Calculated properties

Q: What does r2SCAN+rVV10 give for Sn2Si6C7Ge in P3m1 (+2.4% biaxial strain in the (0001) plane)?
A: The density of states within about 0.4 eV of the Fermi energy is 0.082 states/eV per atom.

Task: estimate the DFT-PBEsol result for RhCo11 in #25 (10 GPa).
Answer: density of states within about 0.4 eV of the Fermi energy 1.088 states/eV per atom, electron spin polarization in an energy window around EF -23.82 % and maximum spin magnetic moment on a single atom 1.615 μB

Q: What does DFT-PBE give for Zr8CN7 in #12 (ε_[100] = +2.4%, uniaxial)?
A: The density of states within about 0.4 eV of the Fermi energy is 0.313 states/eV per atom, the E(ε) − E(0) is 7.247 meV/atom and the longitudinal stress in uniaxial tension (+) or compression (−) is 8.100 GPa.

Q: What does DFT-PBEsol give for Co3NiSi8 in #139 (ε_biax = +2% in the (001) plane, all other strains zero)?
A: The density of states within about 0.4 eV of the Fermi energy is 0.295 states/eV per atom.